Calculated properties

clean Cu(111), reaction Ir(MeCp)(chd) → C12H14Ir* + H* (by C-H scission; Ir(MeCp)(chd) = (1,3-cyclohexadiene)(methylcyclopentadienyl)iridium) at a full inhibitor layer of aniline (bound by aniline → C6H6N* + ½ H2; 5.4 per nm²), less one molecule per cell,, 1.48 nm² supercell by r²SCAN+rVV10 => Bader charge of the reacting C atom at the transition state -0.05 e, Bader charge of the reacting H atom at the transition state -0.24 e